DFT results

compound	symmetry	system	experiment	functional	remark	result
MoSi$_{6}$TaV	P2	+2.4% biaxial strain in (001), no Poisson relaxation	-	GGA-PBE	-	density of states within about 0.2 eV of the Fermi level 0.449 states/eV per atom; energy relative to the unstrained cell 22.44 meV/atom; mean in-plane stress, positive in tension 10.34 GPa
Al$_{4}$AsSb$_{3}$	Cmmm	-	-	GGA-PBE	-	energy of formation 0.18 eV/atom
NaTl-type AlLi	-	external pressure of 8 GPa	AlLi (NaTl type, Fd-3m) at ambient pressure: band gap = 0 eV (metallic, no gap)	MS2	-	calculated band gap 0.00 eV
As$_{2}$Ga$_{3}$InP$_{2}$	Pmm2	+0.5% (001) biaxial strain	-	MACE-MPA-0 (machine-learned potential)	-	volume 23.8 Å³/atom
wurtzite GeSi	P6$_{3}$mc	-	-	optB88-vdW	-	volume 21.8 Å³/atom
YSc3AlInP6	Pmm2	-	-	GGA-PBE	doubtful: it includes the strain energy of another functional's geometry	energy of formation -0.98 eV/atom
AgCo$_{2}$Ti	Pmm2	-	-	MACE-MPA-0 (machine-learned potential)	-	energy of formation 0.15 eV/atom
hexagonal Ag$_{2}$O	P$\bar{3}$m1	+4.5% (0001) biaxial strain	-	DFT-LDA	-	lowest optical phonon at the zone centre (negative if imaginary) 144.5 cm⁻¹
AlAuSe$_{2}$	P$\bar{3}$m1	-	-	GGA-PBEsol	-	density of states within about 0.2 eV of the Fermi level 0.329 states/eV per atom; mean Fermi velocity 3.926 10⁵ m/s
Ta$_{3}$W$_{2}$	Fmmm	-	-	rVV10	-	calculated band gap 0.00 eV
Cl$_{6}$Cs$_{2}$InLi	P4/mmm	-0.8% (001) biaxial strain	-	MACE-MPA-0 (machine-learned potential)	doubtful: it relaxed to a cell whose proportions differ from the given one's by over 8%	energy relative to the unstrained cell 0.523 meV/atom; mean in-plane stress, positive in tension -0.331 GPa
GaAlN2	P3m1	+1.5% biaxial strain in the (0001) plane	-	GGA-PBEsol	-	volume 11.2 Å³/atom